ilmenite-type silver bismuthate, structure optimized with r2SCAN by r2SCAN + Boltzmann transport with a constant mean free path (remark: not checked against measurements; its Fermi surface is small, so slight doping could change this greatly) => three-axis-averaged transverse orbital Δρ/ρ(0) at Bℓ = 100 T nm (ℓ the mean free path) 1.0 %, three-axis-averaged transverse orbital Δρ/ρ(0) at Bℓ = 1000 T nm (ℓ the mean free path) 46 %, orbital Δρ/ρ (B ∥ I, three-axis average, Bℓ = 100 T nm) 0.38 %, orbital Δρ/ρ (B ∥ I, three-axis average, Bℓ = 1000 T nm) 11 %
PtSbS (P213), r2SCAN structure by r2SCAN + SOC + Boltzmann transport with a constant mean free path (remark: not checked against measurements) => three-axis-averaged transverse orbital Δρ/ρ(0) at Bℓ = 100 T nm (ℓ the mean free path) 2.3 %, three-axis-averaged transverse orbital Δρ/ρ(0) at Bℓ = 1000 T nm (ℓ the mean free path) 63 %, orbital Δρ/ρ (B ∥ I, three-axis average, Bℓ = 100 T nm) 0.67 %, orbital Δρ/ρ (B ∥ I, three-axis average, Bℓ = 1000 T nm) 12 %
L21 ScAg2In, structure optimized with r2SCAN by HSE06 + Boltzmann transport with a constant mean free path (remark: not checked against measurements) => three-axis-averaged transverse orbital Δρ/ρ(0) at Bℓ = 100 T nm (ℓ the mean free path) 1.4 %, three-axis-averaged transverse orbital Δρ/ρ(0) at Bℓ = 1000 T nm (ℓ the mean free path) 51 %, orbital Δρ/ρ (B ∥ I, three-axis average, Bℓ = 100 T nm) 0.81 %, orbital Δρ/ρ (B ∥ I, three-axis average, Bℓ = 1000 T nm) 12 %
NiPdP (P-62m), structure optimized with r2SCAN by r2SCAN + Boltzmann transport with a constant mean free path (remark: not checked against measurements) => three-axis-averaged transverse orbital Δρ/ρ(0) at Bℓ = 100 T nm (ℓ the mean free path) 2.0 %, three-axis-averaged transverse orbital Δρ/ρ(0) at Bℓ = 1000 T nm (ℓ the mean free path) 51 %, orbital Δρ/ρ (B ∥ I, three-axis average, Bℓ = 100 T nm) 1.0 %, orbital Δρ/ρ (B ∥ I, three-axis average, Bℓ = 1000 T nm) 21 %
LiAg2Al (Fm-3m), structure optimized with r2SCAN by r2SCAN + Boltzmann transport with a constant mean free path (remark: not checked against measurements) => three-axis-averaged transverse orbital Δρ/ρ(0) at Bℓ = 100 T nm (ℓ the mean free path) 0.53 %, three-axis-averaged transverse orbital Δρ/ρ(0) at Bℓ = 1000 T nm (ℓ the mean free path) 18 %, orbital Δρ/ρ (B ∥ I, three-axis average, Bℓ = 100 T nm) 0.20 %, orbital Δρ/ρ (B ∥ I, three-axis average, Bℓ = 1000 T nm) 8.0 %
Au2ScAl (Fm-3m), r2SCAN structure by r2SCAN + SOC + Boltzmann transport with a constant mean free path (remark: not checked against measurements) => three-axis-averaged transverse orbital Δρ/ρ(0) at Bℓ = 100 T nm (ℓ the mean free path) 0.99 %, three-axis-averaged transverse orbital Δρ/ρ(0) at Bℓ = 1000 T nm (ℓ the mean free path) 38 %, orbital Δρ/ρ (B ∥ I, three-axis average, Bℓ = 100 T nm) 0.46 %, orbital Δρ/ρ (B ∥ I, three-axis average, Bℓ = 1000 T nm) 9.6 %
L10 MgIn, structure optimized with r2SCAN by HSE06 + Boltzmann transport with a constant mean free path (remark: not checked against measurements) => three-axis-averaged transverse orbital Δρ/ρ(0) at Bℓ = 100 T nm (ℓ the mean free path) 1.2 %, three-axis-averaged transverse orbital Δρ/ρ(0) at Bℓ = 1000 T nm (ℓ the mean free path) 24 %, orbital Δρ/ρ (B ∥ I, three-axis average, Bℓ = 100 T nm) 0.39 %, orbital Δρ/ρ (B ∥ I, three-axis average, Bℓ = 1000 T nm) 5.7 %
TaOsTe4 (Pmn21), r2SCAN structure, axes a < b < c by PBEsol + Boltzmann transport with a constant mean free path (remark: not checked against measurements; without dispersion, so weakly bound layers or chains may lie too far apart) => three-axis-averaged transverse orbital Δρ/ρ(0) at Bℓ = 100 T nm (ℓ the mean free path) 2.2 %, three-axis-averaged transverse orbital Δρ/ρ(0) at Bℓ = 1000 T nm (ℓ the mean free path) 95 %, orbital Δρ/ρ (B ∥ I, three-axis average, Bℓ = 100 T nm) 0.59 %, orbital Δρ/ρ (B ∥ I, three-axis average, Bℓ = 1000 T nm) 12 %
LaRu2Si2 (I4/mmm), r2SCAN structure by r2SCAN + SOC + Boltzmann transport with a constant mean free path (remark: not checked against measurements) => three-axis-averaged transverse orbital Δρ/ρ(0) at Bℓ = 100 T nm (ℓ the mean free path) 0.46 %, three-axis-averaged transverse orbital Δρ/ρ(0) at Bℓ = 1000 T nm (ℓ the mean free path) 18 %, orbital Δρ/ρ (B ∥ I, three-axis average, Bℓ = 100 T nm) 0.12 %, orbital Δρ/ρ (B ∥ I, three-axis average, Bℓ = 1000 T nm) 3.0 %
Heusler Ni2NbSn, structure optimized with r2SCAN by r2SCAN + Boltzmann transport with a constant mean free path (remark: not checked against measurements; the lattice has imaginary phonons at 295 K in one or more functionals) => three-axis-averaged transverse orbital Δρ/ρ(0) at Bℓ = 100 T nm (ℓ the mean free path) 0.27 %, three-axis-averaged transverse orbital Δρ/ρ(0) at Bℓ = 1000 T nm (ℓ the mean free path) 10 %, orbital Δρ/ρ (B ∥ I, three-axis average, Bℓ = 100 T nm) 0.25 %, orbital Δρ/ρ (B ∥ I, three-axis average, Bℓ = 1000 T nm) 10 %
dicalcium nitride (R-3m), structure optimized with r2SCAN by HSE06 + Boltzmann transport with a constant mean free path (remark: not checked against measurements; without dispersion, so weakly bound layers or chains may lie too far apart) => three-axis-averaged transverse orbital Δρ/ρ(0) at Bℓ = 100 T nm (ℓ the mean free path) 0.16 %, three-axis-averaged transverse orbital Δρ/ρ(0) at Bℓ = 1000 T nm (ℓ the mean free path) 13 %, orbital Δρ/ρ (B ∥ I, three-axis average, Bℓ = 100 T nm) 0.069 %, orbital Δρ/ρ (B ∥ I, three-axis average, Bℓ = 1000 T nm) 5.3 %
1T-Ta2CS2 (P-3m1), r2SCAN structure by PBEsol + Boltzmann transport with a constant mean free path (remark: not checked against measurements; without dispersion, so weakly bound layers or chains may lie too far apart) => three-axis-averaged transverse orbital Δρ/ρ(0) at Bℓ = 100 T nm (ℓ the mean free path) 1.7 %, three-axis-averaged transverse orbital Δρ/ρ(0) at Bℓ = 1000 T nm (ℓ the mean free path) 58 %, orbital Δρ/ρ (B ∥ I, three-axis average, Bℓ = 100 T nm) 1.3 %, orbital Δρ/ρ (B ∥ I, three-axis average, Bℓ = 1000 T nm) 22 %
ReGe2 (C2/m), relaxed using the r2SCAN functional, b the shortest axis and a the longest by r2SCAN + SOC + Boltzmann transport with a constant mean free path (remark: not checked against measurements) => three-axis-averaged transverse orbital Δρ/ρ(0) at Bℓ = 100 T nm (ℓ the mean free path) 1.6 %, three-axis-averaged transverse orbital Δρ/ρ(0) at Bℓ = 1000 T nm (ℓ the mean free path) 65 %, orbital Δρ/ρ (B ∥ I, three-axis average, Bℓ = 100 T nm) 0.47 %, orbital Δρ/ρ (B ∥ I, three-axis average, Bℓ = 1000 T nm) 11 %
La4Pb3 (I-43d), structure optimized with r2SCAN by LAK + Boltzmann transport with a constant mean free path (remark: not checked against measurements; its Fermi surface is small, so slight doping could change this greatly; it has a gap, or nearly one, in some functional, so may be no metal) => three-axis-averaged transverse orbital Δρ/ρ(0) at Bℓ = 100 T nm (ℓ the mean free path) 10 %, three-axis-averaged transverse orbital Δρ/ρ(0) at Bℓ = 1000 T nm (ℓ the mean free path) 310 %, orbital Δρ/ρ (B ∥ I, three-axis average, Bℓ = 100 T nm) 1.6 %, orbital Δρ/ρ (B ∥ I, three-axis average, Bℓ = 1000 T nm) 11 %
Mg2Ga5 (I4/mmm), r2SCAN structure by LAK + Boltzmann transport with a constant mean free path (remark: not checked against measurements) => three-axis-averaged transverse orbital Δρ/ρ(0) at Bℓ = 100 T nm (ℓ the mean free path) 3.2 %, three-axis-averaged transverse orbital Δρ/ρ(0) at Bℓ = 1000 T nm (ℓ the mean free path) 66 %, orbital Δρ/ρ (B ∥ I, three-axis average, Bℓ = 100 T nm) 1.3 %, orbital Δρ/ρ (B ∥ I, three-axis average, Bℓ = 1000 T nm) 22 %
BaIr2P2 (I4/mmm), structure optimized with r2SCAN by PBEsol + Boltzmann transport with a constant mean free path (remark: not checked against measurements) => three-axis-averaged transverse orbital Δρ/ρ(0) at Bℓ = 100 T nm (ℓ the mean free path) 0.77 %, three-axis-averaged transverse orbital Δρ/ρ(0) at Bℓ = 1000 T nm (ℓ the mean free path) 25 %, orbital Δρ/ρ (B ∥ I, three-axis average, Bℓ = 100 T nm) 0.31 %, orbital Δρ/ρ (B ∥ I, three-axis average, Bℓ = 1000 T nm) 12 %